MoSnSe2S2 [#187] by DFT (r2SCAN) => DOS at E_F 0.293 states/eV per atom
gray tin (tin), at 2 GPa by DFT-LDA => DOS at E_F 0.057 states/eV per atom
Ge2Sn3Si3 [R3m], at 1.5 GPa by PBE+D3(BJ) => DOS at E_F 0.028 states/eV per atom
Ga2Se3 (gallium(III) selenide) [#167] by DFT (r2SCAN) => DOS at E_F 0.010 states/eV per atom
KLaRuO4 [I4mm], +3% biaxial strain in the (001) plane by DFT (PBEsol) => DOS at E_F 0.713 states/eV per atom, E_strain 21.55 meV/atom, mean in-plane stress (negative in compression) 8.147 GPa
ZrC (zirconium carbide) [#194], at 10 GPa by optB86b-vdW => DOS at E_F 0.147 states/eV per atom
GaBiSe2Te [#160] by DFT-LDA => DOS at E_F 0.113 states/eV per atom
GaZnCuSb2 [#47] by DFT (PBEsol) (remark: doubtful) => DOS at E_F 0.450 states/eV per atom
NiPt5Ge2Si2 [#8] by DFT (PBEsol) => DOS at E_F 0.385 states/eV per atom
Fe7CuC2 [#123], -0.5% biaxial strain in the (001) plane by DFT-LDA => DOS at E_F 0.557 states/eV per atom, near-E_F spin polarization -24.71 %, maximum site-projected spin moment 2.942 Bohr magnetons, E_strain 0.948 meV/atom, mean in-plane stress (negative in compression) -2.901 GPa
Mg7La [P4/mmm], -2% biaxial strain in the (001) plane by PBE+D4 (remark: doubtful) => DOS at E_F 0.481 states/eV per atom
SnGeTe2 [#31], at 2 GPa by rev-vdW-DF2 => DOS at E_F 0.065 states/eV per atom
RuCoIrSi6 [I4mm] by DFT (PBEsol) => DOS at E_F 0.434 states/eV per atom
In2Zr4BO [#164], at 8 GPa by revTPSS => DOS at E_F 0.470 states/eV per atom
Ge3Sn3Si2 [#8], at 4.5 GPa by revPBE => DOS at E_F 0.023 states/eV per atom
Y6AlC2Pb [#123] by DFT (r2SCAN) => DOS at E_F 0.288 states/eV per atom
TiSiTe2 [Pmm2], at 3 GPa by DFT (r2SCAN) => DOS at E_F 0.460 states/eV per atom
Pr3BePSe4 [#215], at 1 GPa by DFT (PBEsol) => DOS at E_F 2.983 states/eV per atom, near-E_F spin polarization 100 %, maximum site-projected spin moment 1.939 Bohr magnetons
Mo2YRbO6 [#123] by DFT (r2SCAN) => DOS at E_F 0.372 states/eV per atom
MoTaC2 [#166] by DFT (r2SCAN) => DOS at E_F 0.415 states/eV per atom, mean Fermi velocity ⟨v_F⟩ 6.376 10⁵ m/s
PtNi3Al4 [P4/mmm] by DFT (PBE) => DOS at E_F 0.416 states/eV per atom
Al2Ti4CN [#164] by DFT (PBE) => DOS at E_F 0.500 states/eV per atom
Ni2CoMgC [#123], +3% shear strain between [100] and [001] by DFT (PBEsol) => DOS at E_F 0.700 states/eV per atom, E_strain 2.538 meV/atom, shearing stress (τ) 2.471 GPa
SbAuNAs [#160], at 3 GPa by DFT (PBEsol) => DOS at E_F 0.321 states/eV per atom, mean Fermi velocity ⟨v_F⟩ 4.943 10⁵ m/s